Calculated properties

Within r2SCAN meta-GGA, the complex formed by interstitial hydrogen and a hafnium vacancy ($\mathrm{H_{i}}$–$\mathrm{V_{Hf}}$) in monoclinic hafnium oxide in P2$_1$/c (charge state -1) (remark: such values missed their lab check) is found to have an initial-state O 1s binding-energy shift from the perfect crystal (one atom 1.5 Å from the defect's centre) of 0.56 eV, an initial-state O 1s binding-energy shift from the perfect crystal (one atom 2.1 Å from the defect's centre) of -0.94 eV, an initial-state O 1s binding-energy shift from the perfect crystal (one atom 2.2 Å from the defect's centre, the lower in value of 2 sorts there) of 1.33 eV, an initial-state O 1s binding-energy shift from the perfect crystal (one atom 2.2 Å from the defect's centre, the higher in value of 2 sorts there) of 1.84 eV, an initial-state O 1s binding-energy shift from the perfect crystal (one atom 2.4 Å from the defect's centre) of -0.80 eV and an initial-state O 1s binding-energy shift from the perfect crystal (one atom 2.8 Å from the defect's centre) of -0.66 eV.
Within r2SCAN meta-GGA, Cl on O's site in cubic Y2O3 in Ia-3 (charge +1) (remark: such values missed their lab check) is found to have an initial-state O 1s binding-energy shift from the perfect crystal (one atom 3.5 Å from the defect's centre) of 0.30 eV, an initial-state O 1s binding-energy shift from the perfect crystal (one atom 3.6 Å from the defect's centre) of 0.29 eV, an initial-state O 1s binding-energy shift from the perfect crystal (mean over 2 atoms 3.7 Å from the defect's centre) of 0.30 eV, an initial-state O 1s binding-energy shift from the perfect crystal (one atom 4.4 Å from the defect's centre) of 0.40 eV, an initial-state O 1s binding-energy shift from the perfect crystal (one atom 4.6 Å from the defect's centre) of 0.42 eV and an initial-state O 1s binding-energy shift from the perfect crystal (one atom 4.7 Å from the defect's centre) of 0.48 eV.
Within r2SCAN meta-GGA, the complex formed by interstitial hydrogen and a carbon atom occupying an oxygen lattice site ($\mathrm{H_{i}}$–$\mathrm{C_{O}}$) in monoclinic ordered Hf$_{0.5}$Zr$_{0.5}$O$_2$ in Pc (polar orthorhombic polymorph, (001) planes occupied alternately by hafnium and zirconium, defect of net charge +3 at the oxygen position 2.04 to 2.16 Å from 2 Zr and 2.13 Å from 1 Hf) (remark: such values missed their lab check) is found to have an initial-state O 1s binding-energy shift from the perfect crystal (one atom 3.0 Å from the defect's centre) of 0.49 eV, an initial-state O 1s binding-energy shift from the perfect crystal (one atom 3.1 Å from the defect's centre) of 0.39 eV, an initial-state O 1s binding-energy shift from the perfect crystal (one atom 3.4 Å from the defect's centre) of 0.43 eV, an initial-state O 1s binding-energy shift from the perfect crystal (one atom 3.8 Å from the defect's centre) of 0.66 eV, an initial-state O 1s binding-energy shift from the perfect crystal (one atom 4.0 Å from the defect's centre) of 0.79 eV and an initial-state O 1s binding-energy shift from the perfect crystal (one atom 4.9 Å from the defect's centre) of 0.62 eV.
F on O's site next to interstitial H in α-Al2O3 in R-3c (charge 0) was studied in r2SCAN meta-GGA (remark: such values missed their lab check), where its initial-state O 1s binding-energy shift from the perfect crystal (mean over 3 atoms 2.9 Å from the defect's centre) equals -0.13 eV and its initial-state O 1s binding-energy shift from the perfect crystal (one atom 3.0 Å from the defect's centre) equals -0.12 eV.